Within PET-OMat-S (machine-learned potential), a neutral Si-on-Ge antisite in Ag2 Ca1 Ge1 Si1 in I4mm (25-atom supercell, elemental reference states) is found to have a formation enthalpy of 0.06 eV. A neutral Sc vacancy defect in Al4 Sc1 Ta1 in F-43m (24-atom supercell, elemental reference states) was studied in MACE-MPA-0 (machine-learned potential), where its formation enthalpy equals 3.01 eV. A neutral Nb vacancy defect (site 2 of 4) in As1 Nb2 P1 in C2 (36-atom supercell, elemental reference states) was studied in BEEF-vdW (remark: doubtful: it includes the strain energy of another functional's geometry), where its formation enthalpy equals 3.99 eV. A neutral P-on-Al antisite (site 3 of 3) in Al3 As6 Ga5 P2 in Pm (32-atom supercell, elemental reference states) was studied in HSE06 (remark: doubtful: it includes the strain energy of another functional's geometry), where its formation enthalpy equals 3.40 eV. Within r²SCAN+D3(BJ), a neutral Ta-on-Ru antisite (site 3 of 3) in Nb1 Ru3 Ta5 W3 in Pm (24-atom supercell, elemental reference states) is found to have a formation enthalpy of 1.01 eV. A neutral Se vacancy defect (next to 4 Pb and 2 Sn) in Pb2 Se1 Sn1 Te2 in P1 (24-atom supercell, elemental reference states) was studied in HSE06 (remark: doubtful: it includes the strain energy of another functional's geometry), where its formation enthalpy equals 2.35 eV. A neutral Ga interstitial in MgAu8Ga2 in P-1 (33-atom cell, from the pure elements) was studied in r²SCAN, where its formation enthalpy equals 0.69 eV. Within r²SCAN+D3(BJ)-ATM, a neutral Al vacancy defect (10-fold site) in Al1 Sr1 in Cmcm (Al-rich limit, 32-atom supercell) is found to have a formation enthalpy of 1.23 eV. A neutral Ti-on-Ru antisite (next to 4 Al, 1 Nb and 3 Ti) in Al3 Nb1 Ru6 Ti2 in C2/m (24-atom supercell, elemental reference states) was studied in HSE06 (remark: doubtful: it includes the strain energy of another functional's geometry), where its formation enthalpy equals 0.83 eV. A neutral Bi self-interstitial in Bi1 Ca1 Co1 La2 in P4/mmm (30-atom supercell, elemental reference states) was studied in rMS-RPBEl (remark: doubtful: it includes the strain energy of another functional's geometry), where its formation enthalpy equals 1.56 eV. Within HSE06, a neutral Cu interstitial in In4AlPSb4 in Cm (30-atom cell, from the pure elements) (remark: doubtful: it includes the strain energy of another functional's geometry) is found to have a formation enthalpy of 1.53 eV. A neutral Zn-on-Ru antisite in Al1 Pt1 Ru1 Zn1 in F-43m (32-atom supercell, elemental reference states) was studied in r²SCAN+SOC (remark: doubtful), where its formation enthalpy equals 0.42 eV. Within PET-MAD-S 1.6 (machine-learned potential), a neutral Se vacancy in Mg3CdS2Se2 in Cmm2 (32-atom cell, from the pure elements) is found to have a formation enthalpy of 3.93 eV. Within HSE06, a neutral As vacancy (site 3 of 3) in In6PAs5 in R3 (48-atom cell, from the pure elements) (remark: doubtful: it includes the strain energy of another functional's geometry) is found to have a formation enthalpy of 3.21 eV. Within r²SCAN+D3(BJ), a neutral Nb vacancy defect in Nb1 S4 W1 in P1 (36-atom supercell, elemental reference states) is found to have a formation enthalpy of 7.26 eV. A neutral W vacancy defect in V1 W1 in Pm-3m (W-rich limit, 32-atom supercell) was studied in PBEsol, where its formation enthalpy equals 3.88 eV.